* Ag-Cu compound AgCu9 in P4/mmm, #123, (101) surface, 7.7 Å film: HSE (remark: doubtful: the k-mesh, or the interpolation on it, may be too coarse) N(E) within ~0.2 eV of EF 0.235 states/eV per atom
* Fe-Pt-Pd-Ni compound Fe4PtPd2Ni3 in P4mm, #99, (110) surface, 5.5 Å film: GGA-PBEsol N(E) within ~0.2 eV of EF 1.032 states/eV per atom, spin polarization near the Fermi level -53.83 %, largest local magnetic moment (spin contribution) 3.085 μ_B
* Y-Pd-Al compound YPd5Al2 in I4/mmm, #139, (100) surface, 4.1 Å film: BEEF-vdW (remark: doubtful) N(E) within ~0.2 eV of EF 0.586 states/eV per atom
* MnNiSn in P63/mmc, (11-20) surface, 8.6 Å film: HSE N(E) within ~0.2 eV of EF 0.259 states/eV per atom, spin polarization near the Fermi level 1.40 %, largest local magnetic moment (spin contribution) 4.405 μ_B
* NbSn2S4Se2 in C2/m, #12, 2D sheet, 3 layers: r²SCAN N(E) within ~0.2 eV of EF 0.219 states/eV per atom
* Zr4TiIn5 in P4/mmm: HSE N(E) within ~0.2 eV of EF 0.532 states/eV per atom
* Fe-Co-Ni compound Fe2Co3Ni2 in R3m, #160, (11-20) surface, 4.9 Å film: GGA-PBEsol N(E) within ~0.2 eV of EF 1.194 states/eV per atom, spin polarization near the Fermi level -65.67 %, largest local magnetic moment (spin contribution) 2.955 μ_B
* Ti-Ta-Zn compound Ti2Ta2Zn in Fmmm, #69: GGA-PBEsol N(E) within ~0.2 eV of EF 1.275 states/eV per atom
* AlB2-type TiB2, (10-11) surface, 6.1 Å film: r²SCAN N(E) within ~0.2 eV of EF 0.332 states/eV per atom
* Rh-Pt compound Rh2Pt in I4/mmm, #139, (100) surface, 9.5 Å film: r²SCAN (remark: doubtful) N(E) within ~0.2 eV of EF 1.672 states/eV per atom
* Pd2AsTe in P-6m2, #187, (11-20) surface, 4.0 Å film: WC (remark: doubtful) N(E) within ~0.2 eV of EF 0.741 states/eV per atom
* barium palladium zinc antimonide BaPdZnSb2 in P4/nmm, #129, (110) surface, 9.5 Å film: GGA-PBEsol N(E) within ~0.2 eV of EF 0.428 states/eV per atom
* ScGeTe3 in P21/m, sheet, 1 layer: rVV10 N(E) within ~0.2 eV of EF 0.498 states/eV per atom
* Ca-Mg-Y compound Ca2Mg6Y in P6/mmm, #191: HSEsol (remark: doubtful) N(E) within ~0.2 eV of EF 0.634 states/eV per atom
* Hf-Co-Cu compound Hf3Co2Cu in P4/mmm, #123, (110) surface, 6.7 Å film: GGA-PBEsol N(E) within ~0.2 eV of EF 0.834 states/eV per atom
* Ir2B3 in P63/mmc, (10-10) surface, 5.4 Å film: r2SCAN+D3(BJ)-ATM N(E) within ~0.2 eV of EF 0.148 states/eV per atom
* rhodium aluminum boride Rh6Al2B in Fm-3m, #225, (111) surface, 18.0 Å film: HSE N(E) within ~0.2 eV of EF 0.464 states/eV per atom
* ytterbium copper arsenide YbCuAs2 in P4/nmm, #129: HSEsol N(E) within ~0.2 eV of EF 0.453 states/eV per atom
* Nb3CN2 in P-62m, #189, (10-10) surface, 13.3 Å film: GGA-PBEsol N(E) within ~0.2 eV of EF 0.568 states/eV per atom
* RhPt4 in R-3m: r2SCAN+rVV10+SOC N(E) within ~0.2 eV of EF 1.634 states/eV per atom
* V-W-Pd compound VWPd4 in P4/mmm, #123, (110) surface, 5.8 Å film: r²SCAN N(E) within ~0.2 eV of EF 0.881 states/eV per atom
* Ti3Ga, (111) film, about 9 Å thick, with Au for the outermost Ga: vdW-DF-cx N(E) within ~0.2 eV of EF 1.234 states/eV per atom, spin polarization near the Fermi level -0.35 %, largest local magnetic moment (spin contribution) 0.385 μ_B
* hafnium iron boride HfFeB4 in Cmmm, #65, (110) surface, 11.1 Å film: GGA-PBEsol N(E) within ~0.2 eV of EF 0.466 states/eV per atom
* Pd8Au3 in C2/m, (100) surface, 8.5 Å film: LDA N(E) within ~0.2 eV of EF 1.563 states/eV per atom
* Sr-Co-Ga compound SrCo2Ga5 in Immm, #71, (100) surface, 5.9 Å film: GGA-PBEsol N(E) within ~0.2 eV of EF 0.535 states/eV per atom
* Co2AsTe2 in P63/mmc, #194: r2SCAN+rVV10 N(E) within ~0.2 eV of EF 0.470 states/eV per atom
* Ru-Pd-Ga compound RuPdGa2 in Fm-3m, #225, (110) surface, 6.4 Å film: BEEF-vdW (remark: doubtful) N(E) within ~0.2 eV of EF 0.571 states/eV per atom
* Ta-Nb-Mo compound TaNb2Mo5 in I4/mmm, #139: r²SCAN N(E) within ~0.2 eV of EF 0.513 states/eV per atom
* La3PAs2 in Immm, #71, (001) surface, 6.4 Å film: GGA-PBEsol N(E) within ~0.2 eV of EF 0.575 states/eV per atom
* SbSe2 in R-3m, #166, 2D sheet, 2 layers: r2SCAN-L N(E) within ~0.2 eV of EF 0.678 states/eV per atom
* Sr3Ca4 in I4/mmm, (001) surface, 15.1 Å film: WC N(E) within ~0.2 eV of EF 1.081 states/eV per atom
* tantalum ruthenium silicide TaRuSi in Pnma, #62, (010) surface, 7.7 Å film: HSE N(E) within ~0.2 eV of EF 0.531 states/eV per atom